With r²SCAN+U, we obtain for SrMnSi2O6 (C2/c, #15) a highest phonon frequency of 1137 cm-1, a highest longitudinal phonon frequency at gamma of 1112 cm-1, a mean phonon frequency of 444 cm-1, a Debye temperature of the mean phonon frequency of 851 K, a widest phonon gap of 149 cm-1 and a zero point energy of 82.5 meV/atom. Calculations on D019 Ti3In with DFT-r2SCAN yield a plasma energy (a) of 1.9 eV and a plasma energy (c) of 2.8 eV. With DFT-r2SCAN, we obtain for InAl3(BO3)4 (R32) a mean on site force constant (In) of 182 N/m, a mean on site force constant (Al) of 327 N/m, a mean on site force constant (B) of 645 N/m and a mean on site force constant (O) of 385 N/m. Calculations on CuSn(PO4)2 (P21/m, #11) with r²SCAN and HSE06 yield an electronic permittivity of 2.95, an ionic permittivity of 3.88, a refractive index of 1.72, a birefringence of 0.083, a reflectance below the gap of 0.070 and an electronic polarisability of 13.6 Å³ per formula unit. With HSE06 + SOC, we obtain for conduction electrons in KZnB3O6 (P-1, #2) a Seebeck coefficient at 900 K (doping 1e+18 per cm³) of -568 μV/K, a Seebeck coefficient at 900 K (doping 1e+19 per cm³) of -371 μV/K and a Seebeck coefficient at 900 K (doping 1e+20 per cm³) of -184 μV/K. With DFT-r2SCAN, we obtain for Mg6TiO8 (Fm-3m, #225) (300 K) a frequency below which heat is carried in 100 nm grains (50%) of 143 cm-1 and a frequency below which heat is carried in 100 nm grains (90%) of 366 cm-1. Calculations on cadmium thiogallate (CdGa2S4) with DFT-HSE06 yield an electronic permittivity of 5.13, a refractive index of 2.27, a birefringence of 0.008, a reflectance below the gap of 0.150 and an electronic polarisability of 22.1 Å³ per formula unit. Measurements on it find an electronic permittivity of 6.2 (along c, 300 K) and a refractive index of 2.3 (single crystal, at 500 nm, in the basal plane). Calculations on Rb2LiRhBr6 (P-3m1) with r²SCAN+rVV10 yield a mean on site force constant (Rb) of 18 N/m, a mean on site force constant (Li) of 27 N/m, a mean on site force constant (Rh) of 265 N/m and a mean on site force constant (Br) of 69 N/m.